First-principles data

| Compound | Functional | Remark | Result |
|---|---|---|---|
| S_Se defect in a free-standing 1T-HfSe₂ monolayer | hybrid DFT (HSE06) | a lower bound, as the guest's own compounds aren't counted; not checked against measurements | defect formation energy in the neutral charge state, Hf-rich limit, α-S reference -2.66 eV; defect formation energy in the neutral charge state, Se-rich limit, α-S reference -0.34 eV |
| N₂-for-Se substitution in a suspended 2H-MoSe₂ monolayer | rev-vdW-DF2 | the same atoms are lower as another defect; not checked against measurements | formation energy of the neutral defect relative to gas-phase N₂ and solid Se 2.90 eV |
| N2 on Se's site in free-standing monolayer 2H-WSe2 | r2SCAN+rVV10 | the same atoms are lower as another defect; not checked against measurements | formation energy of the neutral defect relative to gas-phase N₂ and solid Se 2.99 eV |
| Ti_Mo defect in a free-standing 2H-MoTe₂ monolayer | r2SCAN+rVV10 | not checked against measurements | ΔHf(q = 0) vs hcp Ti and bcc Mo -0.64 eV |
| an adatom of Cu on free-standing monolayer 2H-MoS2 | r2SCAN+rVV10 | not checked against measurements | defect formation energy in the neutral charge state, with the Cu chemical potential set by fcc Cu 2.34 eV |
| Mg_W defect in a free-standing 2H-WS₂ monolayer | r2SCAN+rVV10 | not checked against measurements | ΔHf(q = 0) vs hcp Mg and bcc W 3.17 eV |
| in-layer Zr interstitial defect in free-standing ML 1T-ZrS₂ | hybrid DFT (HSE06) | depends on the cell's size; the same atoms are lower as another defect; not checked against measurements | neutral formation energy referenced to hcp Zr 0.89 eV; neutral defect formation energy (Zr-rich) 0.89 eV; neutral defect formation energy (S-rich) 6.19 eV |
| nitrogen adatom on free-standing single-layer 1T-SnS₂ | hybrid DFT (HSE06) | the same atoms are lower as another defect; not checked against measurements | uncharged-defect formation energy (μ from N₂ gas) 2.97 eV |
| nitrogen atom replacing oxygen in a free-standing BiOCl monolayer | rev-vdW-DF2 | not checked against measurements | formation energy when neutral (from N2 gas and O2 gas) 4.92 eV |
| Te on Se's site in free-standing monolayer 1T-PtSe2 | r2SCAN+rVV10 | a lower bound, as the guest's own compounds aren't counted; not checked against measurements | neutral defect formation energy under Pt-rich conditions, with μ_Te referenced to solid Te -0.35 eV; neutral defect formation energy under Se-rich conditions, with μ_Te referenced to solid Te 0.18 eV |
| In on B's site in free-standing monolayer h-BN | rev-vdW-DF2 | depends on the cell's size; not checked against measurements | charge-neutral formation energy, solid In and α-B references 6.63 eV |